DFT results

CaTl3 [Pm-3m], (311) surface, 5.7 Å film by PBEsol (remark: doubtful: the cells may differ in a second way, such as a distortion that only some of them made, so their differences needn't come from the stated change) → surface energy 0.52 J/m²
In4N3As [P3m1], (11-20) surface, 5.5 Å film by r²SCAN+D3(BJ)-ATM (remark: doubtful: it includes the strain energy of another functional's geometry) → surface energy 1.00 J/m²